Crystal & Space group & System & Method & Result \\
\hline
LiMg6InO8 & I4/mmm & - & r2SCAN+rVV10 & magnetization M 0.0 μB/atom \\
trigonal Cs1 N24 Ti20 & P-3m1 & - & DFT (r2SCAN) & magnetization M 0.0 μB/atom \\
orthorhombic Al5 Ge1 Ti2 & Cmmm & - & r2SCAN with the RPA's correction & average E$_f$ of a set of vacancies after RPA correction 1.58 eV \\
orthorhombic Al2 As3 Cd1 Cs1 & Ama2 & neutral vacancy on the Cd sublattice (VCd), at the Cd-rich extreme & r2SCAN+rVV10 & formation energy E$_f$ 1.4 eV \\
Pd3Hg & P63/mmc & (0001) surface, sites: 1 & RPA, on RPBE's structures & ΔE_O* (RPA) 1.36 eV; E$_{ads}$^RPA(OH) 0.56 eV; ΔE_O* − ΔE_OH* at the RPA level 0.80 eV \\
Ru7IrB16 & Pmm2 & (210) surface & DFT (r2SCAN) & work function 5.3 eV \\
NaMoSe2 & P-1 & - & HSE06+D3 & cell volume per atom 19 A^3/atom \\
(01-13)-oriented trigonal O1 Zr2 surface & P-3m1 & - & DFT (r2SCAN) & work function 3.1 eV \\
(1 0 4)-oriented tetragonal Al1 Re4 V3 surface & I4/mmm & - & DFT (r2SCAN) & γ$_{surf}$ 3.5 J/m^2 \\
trigonal As13 Ho14 Si4 & P-3m1 & compare: mixture & RPBE against the same mixture relaxed again & RPBE formation energy with respect to the mixture of competing phases 35 meV/atom \\
orthorhombic N2 Ti3 & Cmcm & - & DFT (r2SCAN) & bulk modulus K 229 GPa \\
cubic Ge1 O24 Sr8 Ti7 & Pm-3m & - & DFT (r2SCAN) & formation enthalpy -3.3 eV per atom \\
(2 1 -1)-oriented monoclinic Ga1 O6 V1 Y2 surface & P2$_1$/c & slab: large & the study of adsorption in HSE06+D4 (starting from r2SCAN's structures) & energy change on hydrogen adsorption using the HSE06 hybrid functional with Grimme's D4 dispersion -0.26 eV \\
trigonal silicon mononitride & P-3m1 & - & DFT (r2SCAN) & formation enthalpy -0.8 eV per atom \\
(1 1 0)-oriented orthorhombic Ag2 Se3 Si1 surface & Imm2 & - & DFT (r2SCAN) & γ$_{surf}$ 0.2 J/m^2 \\
Ca6PtI10 & P-1 & - & r2SCAN+rVV10 & magnetization M 0.0 μB/atom \\